formula & space group & system & theory & remark & result & experimental value \\
\hline
monoclinic O$_2$Zr & P2$_1$/c, No. 14 & (N$_{O}$ + Cl$_{O}$) complex & PBE0 & - & (0/−1) defect level above the top of the valence band 5.36 eV & - \\
wurtzite GaN & - & (Cd$_{Ga}$ + As$_{N}$) complex & HSE & As_N–Cd_Ga(+3) can rearrange into a lower defect; As_N–Cd_Ga can rearrange into a lower defect & (+3/+1) defect level above the top of the valence band 0.41 eV; (+3/+1) defect level below the bottom of the conduction band 2.78 eV & - \\
2H-Se$_2$W & - & (V$_{W}$ + V$_{Se}$) complex & HSE & a lower state of v_Se–v_W(-1) may be missing & (0/−1) defect level above the top of the valence band 0.43 eV; (0/−1) defect level below the bottom of the conduction band 1.02 eV & - \\
4H-CSi & P6$_3$mc, No. 186 & (F$_{i}$ + V$_{Si}$) complex & r²SCAN & v_Si–F_i can rearrange into a lower defect & (0/−1) defect level above the top of the valence band 1.45 eV; (−1/−2) defect level above the top of the valence band 2.15 eV; (−2/−3) defect level above the top of the valence band 2.57 eV & - \\
CuInSe$_4$Zn$_2$ & I-42m, No. 121 & Al$_{Zn}$ & r2SCAN with HSE06 band edges & - & (+1/0) defect level above the top of the valence band 1.42 eV; (+1/0) defect level below the bottom of the conduction band 0.01 eV & - \\
rocksalt SrTe & Fm-3m, No. 225 & Sr$_{i}$ & r2SCAN+rVV10 with HSE06 band edges & further charges may be stable & (+2/+1) defect level above the top of the valence band 2.27 eV; (+2/+1) defect level below the bottom of the conduction band 0.18 eV; (+1/0) defect level above the top of the valence band 2.40 eV; (+1/0) defect level below the bottom of the conduction band 0.05 eV & - \\
Bi$_2$O$_2$Se & C2/c, No. 15 & Pb$_{Bi}$ & HSE & - & (+1/−1) defect level above the top of the valence band 0.86 eV; (+1/−1) defect level below the bottom of the conduction band 0.75 eV & - \\
monoclinic Ga$_2$O$_3$ & - & Zn$_{i}$ & r2SCAN with HSE06 band edges & further charges may be stable & (+2/+1) defect level above the top of the valence band 4.06 eV; (+2/+1) defect level below the bottom of the conduction band 0.12 eV; (+1/0) defect level below the bottom of the conduction band 0.03 eV & - \\
HfO$_4$Zr & Pc, No. 7 & (W$_{Hf}$ + La$_{Hf}$) complex, ordered alloy & HSE & - & (+2/+1) defect level above the top of the valence band 0.48 eV; (+2/+1) defect level below the bottom of the conduction band 5.11 eV; (+1/0) defect level above the top of the valence band 3.24 eV; (+1/0) defect level below the bottom of the conduction band 2.34 eV; (0/−1) defect level above the top of the valence band 3.70 eV; (0/−1) defect level below the bottom of the conduction band 1.89 eV & - \\
wurtzite AlN & P6$_3$mc, No. 186 & (Ti$_{Al}$ + Ge$_{Al}$) complex & r²SCAN & - & (+2/+1) defect level above the top of the valence band 2.57 eV; (+1/−1) defect level above the top of the valence band 3.78 eV; (−1/−2) defect level above the top of the valence band 4.80 eV & - \\
hexagonal diamond Si & P63/mmc & Sb on Si's site & r2SCAN with HSE06 band edges & - & (+1/0) defect level above the top of the valence band 0.94 eV; (+1/0) defect level below the bottom of the conduction band 0.03 eV & Si (Fd-3m): defect level above the valence band 1.07 eV (for Sb, donor), defect level below the conduction band 39 meV, or 0.039 eV (for Sb, donor ground state) \\
K5AgO2S & P4/mmm & K vacancy, site 1a at 0 0 0 & r2SCAN+rVV10 with HSE06 band edges & further charges may be stable & (0/−1) defect level above the top of the valence band 1.03 eV; (0/−1) defect level below the bottom of the conduction band 1.90 eV & - \\